First-principles data

DFT-r2SCAN run on Ni3Zn5 (I4/mmm) finished: colour CIELAB (L*) = 75, colour CIELAB (a*) = 10, colour CIELAB (b*) = 5, colour CIELAB (C*) = 11